Simulation summary

Formula & Case & Theory & Remark & Segregation energy from a substitutional site in bulk Mo (negative if bound) [eV] \\
\hline
Rh at the Σ7 (321)[$\bar{1}$11] symmetric tilt grain boundary in bcc Mo & substituting for Mo 2.0 Å from the boundary plane, one solute atom per 0.93 nm² & r²SCAN & this method missed its lab check & -0.65 \\